Computed values

| compound | system | theory | remark | free surface segregation energy, bulk Mo interstitial site → Mo fracture surface (negative when surface-bound) [eV] |
|---|---|---|---|---|
| N at the coincidence interface of Mo(110) with N-terminated WC-type TaN(0001) | interfacial solute density of one atom per 1.05 nm², 15:14 surface cells in coincidence at 0.4°, TaN side strained by 1.4% and -0.7% | r2SCAN | not checked against measurements; an idealized interface, with no sites tried inside the TaN; the fracture surfaces are metastable | -2.63 |